Calculated properties

Ga vacancy in InGa3As4 in P-43m was studied in r2SCAN+rVV10 with HSE06 band edges, where its emission bandwidth at 300 K for electron capture by a center of charge -1 equals 0.22 eV. Within r2SCAN with HSE06 band edges, a magnesium dopant on a gallium site in GaI3O9 in P63 is found to have a zero-phonon line energy E_ZPL for capture of an electron by the defect with charge 0 of 3.58 eV, a Franck–Condon shift for electron capture at charge 0 of 1.47 eV, a mean phonon energy of the q → q − 1 electron-capture transition with q = 0 of 44 meV, a lower-bound estimate of the Huang–Rhys parameter S for electron trapping in charge state 0 of 33.5, a classical energy barrier to non-radiative electron capture by the defect in charge state 0 of 0.76 eV and a peak photon energy emitted if electron capture by the 0 charge state is radiative of 2.12 eV. BFeNi2O5 ludwigite was studied in r2SCAN+U, where its distance between the nearest boron and oxygen atoms equals 1.37 angstrom, its distance between the nearest nickel and oxygen atoms equals 1.96 angstrom and its distance between the nearest iron and oxygen atoms equals 1.97 angstrom. Within r2SCAN, Al2OY6 in Fm-3m is found to have a distance between the nearest yttrium and oxygen atoms of 2.37 angstrom and a distance between the nearest yttrium and aluminum atoms of 3.38 angstrom. A small electron polaron in As2BaGe2 in P42mc was studied in r2SCAN+rVV10 (remark: no self-trapped carrier was found), where its energy gain upon self-trapping equals 0.00 eV. A small electron polaron in BiSb3Te6 in R-3m was studied in r2SCAN+rVV10 (remark: no self-trapped carrier was found), where its energy gain upon self-trapping equals 0.00 eV. The (100) surface of CoGeY in Pnma (Ge-terminated, with Co beneath) was studied in r2SCAN, where its isotropic part of the surface stress tensor (positive for tension) equals 0.9 N/m. Within r2SCAN, a neutral indium vacancy in AsInPd5 in P4/mmm (In-rich) is found to have a formation energy of the unrelaxed defect of 3.34 eV and a total magnetic moment change ΔM of 0.0 μ_B. An interstitial hydrogen atom in PS4Sb in P-1 was studied in r2SCAN+rVV10 with HSE06 band edges, where its zero-phonon line energy E_ZPL for capture of an electron by the defect with charge 0 equals 1.52 eV, its Franck–Condon shift for electron capture at charge 0 equals 0.75 eV, its mean phonon energy of the q → q − 1 electron-capture transition with q = 0 equals 32 meV, its lower-bound estimate of the Huang–Rhys parameter S for electron trapping in charge state 0 equals 23.3, its classical energy barrier to non-radiative electron capture by the defect in charge state 0 equals 0.20 eV and its peak photon energy emitted if electron capture by the 0 charge state is radiative equals 0.77 eV. LaFe in R-3m was studied in r2SCAN+rVV10, where its magnetic moment per atom equals 0.0 μB per atom. A neutral O vacancy in Zr5Sn3O in P63/mcm (O-rich) was studied in r2SCAN, where its formation energy of the unrelaxed defect equals 5.09 eV and its total magnetic moment change ΔM equals 0.0 μ_B. Within HSE06, the (101) surface of GdLa7O12 in I212121 (LaO2-terminated, with La3O3 beneath, from the bulk band edges) is found to have an electron affinity of 0.1 eV. A potassium dopant on a barium site in BaCu2GeSe4 in P3121 (in the growth that favours it most) was studied in r2SCAN+rVV10 with HSE06 band edges, where its formation energy in the 0 charge state with the Fermi level at the valence band maximum equals 0.69 eV and its formation energy in the -1 charge state with the Fermi level at the valence band maximum equals 0.75 eV. An indium dopant on a cadmium site in Cd3HgTe4 in I-42m (site 2b at 0 0 0.5) was studied in HSE06, where its donor level (1+/0) above Ev equals 1.15 eV and its donor level (1+/0) below Ec equals 0.00 eV. Within r2SCAN, Ba2MgO6Re in Fm-3m is found to have a formation energy per atom of -2.7 eV per atom. Within r2SCAN, N8Si5Sr2 in Pmn21 is found to have a cell volume per atom of 12 Å³/atom. Within r2SCAN+rVV10, the (010) surface of PuBr3-type Cl3Dy (Cl-terminated, with 2 Cl beneath, from the bulk band edges) (remark: 4f levels left out) is found to have an IP of 7.8 eV. NbS3-HP in P21/m was studied in r2SCAN+rVV10, where its formation energy per atom equals -1.0 eV per atom. A self-trapped hole polaron in C17H17ClN2O3 in P-1 was studied in r2SCAN+rVV10, where its energy gain upon self-trapping equals 0.22 eV, its height of the level above the top of the valence band equals 0.56 eV and its lattice deformation energy equals 0.34 eV. Within r2SCAN, a lanthanum dopant on a hafnium site neighboring a tantalum dopant on a hafnium site in HfO2 in Pca21 (remark: some electrons of La_Hf–Ta_Hf(-4) may be the host's own; La_Hf–Ta_Hf(-4) may not be converged) is found to have a transition level (3-/4-) above Ev of 4.68 eV. Within DD-RSH-CAM, a lead dopant on a gallium site in zincblende AsGa in F-43m is found to have a donor level (1+/0) above Ev of 1.43 eV and a donor level (1+/0) below Ec of 0.10 eV. In experiments on AsGa (F-43m), the defect level below the conduction band is 0.00577 eV (for Pb, donor). An oxygen vacancy in Li2O13Ti6 in C2/m (site 4i at 0.16 0 0.9) was studied in r2SCAN with HSE06 band edges (remark: further charges may be stable), where its zero-phonon line (ZPL) for hole capture at q = +1 equals 3.72 eV, its Franck–Condon shift for hole capture at charge +1 equals 0.97 eV, its mean phonon energy Eph for capture of a hole by the +1 charge state equals 83 meV, its Huang–Rhys factor (lower bound) for hole capture in the +1 charge state equals 11.7, its classical barrier for nonradiative hole capture in charge state +1 equals 1.95 eV and its emission peak energy for radiative hole capture in charge state +1 equals 2.75 eV. Bi vacancy in BaBi2O6 in P-31m was studied in r2SCAN with HSE06 band edges, where its unpaired electron count at charge 0 equals 1. A chromium dopant on a hafnium site in Bi2CaHfO6 in R3 was studied in r2SCAN with HSE06 band edges, where its zero-phonon line energy E_ZPL for capture of an electron by the defect with charge 0 equals 2.69 eV, its Franck–Condon shift for electron capture at charge 0 equals 1.15 eV, its mean phonon energy of the q → q − 1 electron-capture transition with q = 0 equals 64 meV, its lower-bound estimate of the Huang–Rhys parameter S for electron trapping in charge state 0 equals 18.0, its classical energy barrier to non-radiative electron capture by the defect in charge state 0 equals 0.52 eV and its peak photon energy emitted if electron capture by the 0 charge state is radiative equals 1.54 eV. An indium dopant on a tin site in Ba2Sn in Pnma was studied in r2SCAN with HSE06 band edges, where its unpaired electron count at charge +1 equals 2, its unpaired electron count at charge 0 equals 1 and its unpaired electron count at charge -1 equals 0.00. An oxygen dopant on a nitrogen site in CrN3Sr2 in P-1 (site 2i at 0.4 0.84 0.91) was studied in r2SCAN with HSE06 band edges, where its zero-phonon line (ZPL) for hole capture at q = 0 equals 1.05 eV, its Franck–Condon shift for hole capture at charge 0 equals 0.44 eV, its mean phonon energy Eph for capture of a hole by the 0 charge state equals 73 meV, its Huang–Rhys factor (lower bound) for hole capture in the 0 charge state equals 6.0, its classical barrier for nonradiative hole capture in charge state 0 equals 0.21 eV and its emission peak energy for radiative hole capture in charge state 0 equals 0.61 eV. Within r2SCAN, the (210) surface of HfMg6S8 in Fm-3m (terminated by Mg2S2 (out of Mg2HfS4), with Mg4S4 beneath and, on the other side, terminated by HfS2 (out of Mg2HfS4), with Mg4S4 beneath) is found to have an average surface energy of the two slab faces of 0.79 J m-2, an offset of occupied surface levels above the VB edge of 0.59 eV and a mean tensile surface stress averaged over in-plane directions of 0.5 N/m. Within r2SCAN, the (110) surface of RuSe2 in Pa-3 (Se-terminated, with Ru2Se2 beneath) is found to have a surface energy σ of 1.4 J m-2. Within r2SCAN, the (10-10) surface of HfN2Zr in P63/mmc (terminated by Zr (out of ZrN2), with 2 N (out of ZrN2) and 2 Hf beneath) is found to have a surface relaxation Δz of the outer Zr atoms (relative to the slab center, outward positive) of -0.23 angstrom. A lithium dopant on a cadmium site in K2NiF4-type CdCl4Rb2 was studied in r2SCAN+rVV10 with HSE06 band edges (remark: further charges may be stable), where its acceptor level (0/1-) above Ev equals 1.72 eV and its acceptor level (0/1-) below Ec equals 2.86 eV. The (100) surface of O3W in Pbcm (terminated by a half-occupied layer of O, with W beneath, from the bulk band edges) was studied in r2SCAN, where its electron affinity equals 6.3 eV. As measured, O3W (P21/c) has an electron affinity of 6.4 eV. The (11-20) surface of AgC2N3 in P3121 (N-terminated, with 2 C, 2 N, N, 2 Ag (out of Ag3C2N4) and 2 C beneath and, on the other side, terminated by AgC2N4 (out of Ag3C2N4), with 2 C, 2 N, Ag3C2N4 and 2 C beneath) was studied in r2SCAN+rVV10, where its average surface energy of the two slab faces equals 0.23 J m-2, its offset of occupied surface levels above the VB edge equals 0.44 eV and its mean tensile surface stress averaged over in-plane directions equals 0.1 N/m.